Calculations on SrCaInN in Cmcm, #63 with DFT (r2SCAN) yield a shear modulus G of 29 GPa and an elastic modulus of 70 GPa.
With hybrid DFT (HSE06), we obtain for AuAsI in P-1 a theoretical E<sub>g</sub> (direct) of 1.62 eV and a theoretical E<sub>gap</sub> with SO coupling of 1.12 eV.
With r2SCAN+rVV10, we obtain for ordered Sn<sub>0.125</sub>Ge<sub>0.875</sub> in P-43m, #215 a ΔH<sub>f</sub> of 0.03 eV per atom.
With DFT (r2SCAN), we obtain for Pd<sub>5</sub>TlAs in P4/mmm, #123 a theoretical energy band gap of 0.00 eV.
With DFT (r2SCAN), we obtain for the (001) surface of Ag6TlTe2 in P4/mmm a surface energy σ of 0.15 J m⁻².
With G₀W₀@r2SCAN (with r2SCAN's spin-orbit coupling added), we obtain for wolframite indium niobate a smallest direct bandgap in single-shot GW (G₀W₀) with spin–orbit effects of 5.18 eV and a theoretical difference between the direct and fundamental band gaps (G0W0+SOC) of 0.11 eV.
With hybrid DFT (HSE06), we obtain for Y<sub>3</sub>InTe<sub>6</sub> in Pnnm, #58 a theoretical E<sub>g</sub> (direct) of 0.80 eV and a theoretical E<sub>gap</sub> with SO coupling of 0.72 eV.
With r2SCAN+rVV10, we obtain for PdGeSb in P2<sub>1</sub>/c, #14 a bulk modulus of 106 GPa.
Calculations on a strontium dopant on a gallium site (Sr<sub>Ga</sub>) in ordered Ga<sub>0.125</sub>Al<sub>0.875</sub>N in Cm, #8 with the study of a defect (r2SCAN, along one configuration coordinate) yield a full width at half height of the defect luminescence band at 300 K of 0.58 eV and a Huang-Rhys factor of the defect of 10.1.
With r2SCAN+rVV10, we obtain for L21 Ni<sub>2</sub>TaGa a shear modulus G of 54 GPa and an elastic modulus of 149 GPa.
With DFT (r2SCAN), we obtain for Ho<sub>3</sub>ZrN<sub>4</sub> in Cmmm, #65 (remark: 4f moments left out) a total magnetic moment per atom of 0.00 μB/atom.
With HSEsol, we obtain for Bi₈Cl₄₀K₁₅Rb in No. 1 a theoretical E<sub>gap</sub> with SO coupling of 3.57 eV, a density ρ of 3.60 g/cc and an energy relative to competing phases of 0 meV per atom.
With hybrid DFT (HSE06), we obtain for Zn<sub>2</sub>AuBS<sub>4</sub> in I-42m, #121 a ΔH<sub>f</sub> of -0.58 eV per atom.
With r2SCAN+rVV10, we obtain for La4As3S in R-3m a ΔH<sub>f</sub> of -2.01 eV per atom.
Calculations on CaLaFeSnO6 in Pc with DFT (r2SCAN) yield a volume of 12.4 Å^3/atom.
With r2SCAN+rVV10, we obtain for AgCuCdSnTe4 in I-4 a bulk modulus of 48 GPa.